clean TiN(100) slab, Cl atom (bonded to Ti of the surface) of reacted SiH3Cl (split into SiH3 (on N and Ti) and Cl (on Ti)), areal coverage of 0.86 per square nanometer
functional: r²SCAN+rVV10
remark: other products may be lower
bond length Cl-Ti (to the surface): 2.45 Å
height above the adsorbate-free surface's top heavy atom: 2.4 Å